Calculated properties

- Nb4ZrBa3O15 [P4bm, tetragonal]: r2SCAN with spin–orbit coupling spin-splitting energy ΔE (VB) 2 meV, energy separation of the spin-split conduction bands 7 meV
- C7H8O9PbS [P-1, triclinic]: r2SCAN with spin–orbit coupling spin-splitting energy ΔE (VB) 0.00 meV, valence-band spin-splitting constant 0.00 eV Å, energy separation of the spin-split conduction bands 0.00 meV, conduction-band spin-splitting coefficient α 0.00 eV Å
- ordered RhTeI0.5Br0.5 [Cm, monoclinic]: r2SCAN with spin–orbit coupling spin-splitting energy ΔE (VB) 0.00 meV, valence-band spin-splitting constant 0.12 eV Å, energy separation of the spin-split conduction bands 13 meV
- ScGa2AlS6 [C2/c]: r2SCAN with spin–orbit coupling spin-splitting energy ΔE (VB) 0.00 meV, valence-band spin-splitting constant 0.00 eV Å, energy separation of the spin-split conduction bands 0.00 meV, conduction-band spin-splitting coefficient α 0.00 eV Å
- RbTl2TaBr8 [P2/m]: r2SCAN with spin–orbit coupling spin-splitting energy ΔE (VB) 0.00 meV, valence-band spin-splitting constant 0.00 eV Å, energy separation of the spin-split conduction bands 0.00 meV, conduction-band spin-splitting coefficient α 0.00 eV Å
- Cs4OI2 [I4/mmm, tetragonal]: r2SCAN with spin–orbit coupling spin-splitting energy ΔE (VB) 0.00 meV, valence-band spin-splitting constant 0.00 eV Å, energy separation of the spin-split conduction bands 0.00 meV, conduction-band spin-splitting coefficient α 0.00 eV Å
- C11H8N2OPbS [P-1, triclinic]: r2SCAN with spin–orbit coupling spin-splitting energy ΔE (VB) 0.00 meV, valence-band spin-splitting constant 0.00 eV Å, energy separation of the spin-split conduction bands 0.00 meV, conduction-band spin-splitting coefficient α 0.00 eV Å
- GaCsSiO4 [P63, hexagonal]: r2SCAN with spin–orbit coupling spin-splitting energy ΔE (VB) 16 meV, energy separation of the spin-split conduction bands 0.00 meV
- In2ZnCl2F2 [C2/m, monoclinic]: r2SCAN with spin–orbit coupling spin-splitting energy ΔE (VB) 0.00 meV, valence-band spin-splitting constant 0.00 eV Å, energy separation of the spin-split conduction bands 0.00 meV, conduction-band spin-splitting coefficient α 0.00 eV Å
- InBaNaS3 [Cmcm, orthorhombic]: r2SCAN with spin–orbit coupling spin-splitting energy ΔE (VB) 0.00 meV, valence-band spin-splitting constant 0.00 eV Å, energy separation of the spin-split conduction bands 0.00 meV, conduction-band spin-splitting coefficient α 0.00 eV Å
- Sr6N3H2I [P-3m1, trigonal]: r2SCAN with spin–orbit coupling spin-splitting energy ΔE (VB) 0.00 meV, valence-band spin-splitting constant 0.00 eV Å, energy separation of the spin-split conduction bands 0.00 meV, conduction-band spin-splitting coefficient α 0.00 eV Å
- SnAg2BaTeSe3 [P1, triclinic]: r2SCAN with spin–orbit coupling spin-splitting energy ΔE (VB) 5 meV, valence-band spin-splitting constant 0.19 eV Å, energy separation of the spin-split conduction bands 5 meV, conduction-band spin-splitting coefficient α 0.22 eV Å
- AgBSe2 [P-1]: r2SCAN with spin–orbit coupling spin-splitting energy ΔE (VB) 0.00 meV, valence-band spin-splitting constant 0.00 eV Å, energy separation of the spin-split conduction bands 0.00 meV, conduction-band spin-splitting coefficient α 0.00 eV Å
- C20H18N2O8 [P-1, triclinic]: r2SCAN with spin–orbit coupling spin-splitting energy ΔE (VB) 0.00 meV, valence-band spin-splitting constant 0.00 eV Å, energy separation of the spin-split conduction bands 0.00 meV, conduction-band spin-splitting coefficient α 0.00 eV Å
- HgSiAsH [P3m1]: r2SCAN with spin–orbit coupling spin-splitting energy ΔE (VB) 1 meV, energy separation of the spin-split conduction bands 0.00 meV, conduction-band spin-splitting coefficient α 0.09 eV Å
- ordered Sn0.5Ge0.5Se [Pmn21, orthorhombic]: r2SCAN with spin–orbit coupling spin-splitting energy ΔE (VB) 0.00 meV, energy separation of the spin-split conduction bands 63 meV
- Rb3GaF6 [P21/c]: r2SCAN with spin–orbit coupling spin-splitting energy ΔE (VB) 0.00 meV, valence-band spin-splitting constant 0.00 eV Å, energy separation of the spin-split conduction bands 0.00 meV, conduction-band spin-splitting coefficient α 0.00 eV Å
- C5H10 [P21/c, monoclinic]: r2SCAN with spin–orbit coupling spin-splitting energy ΔE (VB) 0.00 meV, valence-band spin-splitting constant 0.00 eV Å, energy separation of the spin-split conduction bands 0.00 meV, conduction-band spin-splitting coefficient α 0.00 eV Å
- Sr2RhSbO6 [P21/c]: r2SCAN with spin–orbit coupling spin-splitting energy ΔE (VB) 0.00 meV, valence-band spin-splitting constant 0.00 eV Å, energy separation of the spin-split conduction bands 0.00 meV, conduction-band spin-splitting coefficient α 0.00 eV Å
- CH2ClHgN5 [P21/c, monoclinic]: r2SCAN with spin–orbit coupling spin-splitting energy ΔE (VB) 0.00 meV, valence-band spin-splitting constant 0.00 eV Å, energy separation of the spin-split conduction bands 0.00 meV, conduction-band spin-splitting coefficient α 0.00 eV Å
- ordered Sr0.5Ca0.5At2 [P2/m, monoclinic]: r2SCAN with spin–orbit coupling spin-splitting energy ΔE (VB) 0.00 meV, valence-band spin-splitting constant 0.00 eV Å, energy separation of the spin-split conduction bands 0.00 meV, conduction-band spin-splitting coefficient α 0.00 eV Å
- ordered PbSe0.2S0.8 [I4/mmm, tetragonal]: r2SCAN with spin–orbit coupling spin-splitting energy ΔE (VB) 0.00 meV, valence-band spin-splitting constant 0.00 eV Å, energy separation of the spin-split conduction bands 0.00 meV, conduction-band spin-splitting coefficient α 0.00 eV Å
- C12H12N2O7 [P21212, orthorhombic]: r2SCAN with spin–orbit coupling spin-splitting energy ΔE (VB) 0.00 meV, energy separation of the spin-split conduction bands 0.00 meV
- C6H9BrN4O [P-1, triclinic]: r2SCAN with spin–orbit coupling spin-splitting energy ΔE (VB) 0.00 meV, valence-band spin-splitting constant 0.00 eV Å, energy separation of the spin-split conduction bands 0.00 meV, conduction-band spin-splitting coefficient α 0.00 eV Å